Computed values

At the r²SCAN+rVV10 level, the band of the symmetric N-H stretch of NH2 bonded to Hf (2 modes per cell) at the reacting site after the step N-H* + N-Hf(NH2)3* → (N)2Hf(NH2)2* + NH3 (earlier: HfCl4 binds at N-H and loses Cl as HCl, then NH3 replaces the grafted group's Cl with NH2, releasing HCl (three times)) on (101̄0) surface of AlN with one NH₂ group bonded to each outermost aluminum and one hydrogen atom to each outermost nitrogen (cell area 0.9 nm²) (remark: the product may have lower forms) shows a mean internuclear distance r of the bonds taking part in the stretch of 1.014 Å and a Cartesian IFC between the bonded atoms in the bond direction of 41.2 eV/Å².